DFT results

Task: estimate the LAK on r2SCAN geometries result for an O atom (bonded to 1 In and 2 Zn; 3.58 Å from the defect) at an O vacancy (charge 0; the missing O was bonded to 2 Ga and 2 Zn; nearest metals Ga at 1.4 Å, Zn at 1.6 Å, Zn at 2.3 Å, Ga at 2.4 Å and Zn at 3.5 Å) in InGaZnO4 in the amorphous state (remark: such values missed their lab check; a learned potential made the glass).
Answer: quadrupole coupling C_Q of ¹⁷O 4.29 MHz